First-principles data

* Ru3Zr2Si [P-3m1]: WC (remark: doubtful: it includes the strain energy of another functional's geometry) enthalpy of mixing ΔH_mix from the Pm-3m end members RuSi and RuZr -22.88 meV per atom
* Ru3ZrSi2 [#164]: MS2 (remark: doubtful: it includes the strain energy of another functional's geometry) enthalpy of mixing ΔH_mix from the Pm-3m end members RuSi and RuZr -46.43 meV per atom